Within optB88-vdW, cadmium incorporated on the tantalum sublattice (Cd_Ta) in V₂Ta Laves phase [Fd-3m] (site fraction 1/8) (remark: doubtful: it includes the strain energy of another functional's geometry) is found to have a ΔE_sub of 1.61 eV.

The (100) surface of Cs2N3Br [P4/mbm] (6.3 Å film) was studied in DFT (PBEsol), where its surface energy per unit area equals 0.15 J m⁻².

Within PET-OMat-S (machine-learned potential), Al₃Cu₄Ir₃ [P2/m] is found to have a min. optical phonon freq. at Γ (imag. as negative) of 64.74 cm⁻¹.

Within DFT (PBEsol), tin incorporated on the molybdenum sublattice (Sn_Mo) in Mo₃Zn₂O₈ [P6₃mc] (site fraction 1/6) (remark: doubtful: this method may have relaxed the cell to another structure than the given one) is found to have a N(E) within ~0.4 eV of E_F of 0.140 states/eV per atom.

Within DFT (r2SCAN), arsenic incorporated on the sulfur sublattice (As_S) (next to 1 Ga and 2 In) in GaInS₂Se [Cm] (site fraction 1/12) is found to have a ΔE_sub of 1.56 eV.

Within BLYP, a (110)-oriented surface of Ir₂Lu₅ [C2/c] (film thickness 11.6 Å) is found to have a work function φ of 2.25 eV.

Ga₄Zn₃Ba [P4/mmm] was studied in hybrid DFT (HSE06) (remark: doubtful), where its N(E) within ~0.4 eV of E_F equals 0.314 states/eV per atom.

ReW₂Mo₂S₉Te [Cm] was studied in HSE06+D3(BJ), where its E_f equals -0.83 eV atom⁻¹.

Nb₂TiSiGe₅ [C2] was studied in DFT (PBEsol), where its bulk modulus B_0 equals 154 GPa.

A neutral Se vacancy (4-fold site) in ScZr4Se8 [R-3m] (26-atom cell) was studied in DFT-LDA, where its N(E) within ~0.4 eV of E_F equals 0.490 states/eV per atom.

Within PET-MAD-S 1.6+D3(BJ) (machine-learned potential), TiSiC₂ [R3m] is found to have an E_f of -0.27 eV atom⁻¹.

A (110)-oriented surface of Hf₃SiN [Cmcm] (film thickness 12.9 Å) was studied in r2SCAN+SOC, where its N(E) within ~0.2 eV of E_F equals 0.561 states/eV per atom.